formula; space group; system; functional; remark; result
HfO2; Pca21; Al on Hf's site next to F on O's site, charge -1, spin 1/2, on the O site with 3 Hf at a mean 2.10 Å, about C1 symmetry, nucleus: Hf with 6 O at 2.05 to 2.38 Å and 1 F at 2.47 Å, with the most spin; HSE06 hybrid DFT; "hardly checked against measurements for such a metal; this charge is never the stable one; the electron may be partly the host's own; the orbital term is left out, and may be large; the isotropic part lacks core polarization"; "smallest-magnitude principal value of the ¹⁷⁷Hf hyperfine tensor 7.52 MHz; hafnium-177 hyperfine interaction tensor eigenvalue with the middle absolute value 10.2 MHz; largest-magnitude principal value of the ¹⁷⁷Hf hyperfine tensor 28.4 MHz"
ZnO; P63mc, no. 186; Cu_Zn at a c-type screw threading dislocation, b = [0001], line direction [0001], lowest-energy core found, one defect every 10.4 Å along the line; HSE06 on r2SCAN geometries; the same calculation in r2SCAN missed its lab check in Si; "binding energy to the dislocation in charge state 0 (positive = attractive) 1.23 eV; binding energy to the dislocation in charge state +1 (positive = attractive) 2.12 eV"